Computed values

At the r2SCAN on HSE06 geometries level, S on C's site next to interstitial N in 4H-SiC (P63mc) (4H polytype, charge 0, spin 1/2, on the hexagonal site of C, about C1 symmetry, nucleus: Si with 3 C at 1.84 to 1.88 Å, 1 S at 2.14 Å and 1 Si at 2.63 Å, with the most spin) (remark: this charge is never the stable one) shows a net spin on the atom (in its Voronoi cell) of 0.251 electrons.

At the DFT-HSE06 level, In on Hf's site next to interstitial Cu in monoclinic HfO2 (P21/c) (charge -1, spin 1/2, about C1 symmetry, nucleus: Cu with 3 O at 1.96 to 2.27 Å, 1 In at 2.58 Å and 3 Hf at 2.58 to 2.76 Å, part of the defect and with the most spin) (remark: this charge is never the stable one) shows a net spin on the atom (in its Voronoi cell) of 0.264 electrons, a net s spin on the atom (in its PAW sphere) of 0.076 electrons, a net p spin on the atom (in its PAW sphere) of 0.033 electrons and a net d spin on the atom (in its PAW sphere) of 0.006 electrons.

At the PBEsol on HSE06 geometries level, a rhodium interstitial (Rhᵢ) in silicon-I (charge +1, spin 1, about Td symmetry, nucleus: Si with 4 Si at 2.33 to 2.35 Å, 4.82 Å from the atom with the most spin, mean of 4 alike) (remark: not a gapped ground state in this method) shows a net spin on the atom (in its Voronoi cell) of 0.007 electrons.